| Formula | Symmetry | System | Method | Result |
|---|---|---|---|---|
| Sr5Si2N6 | C2/c | (11-1) surface | r²SCAN | surface energy 0.90 J/m² |
| CaMnPF | P4/nmm | - | r²SCAN | volume 16.3 Å³ per atom |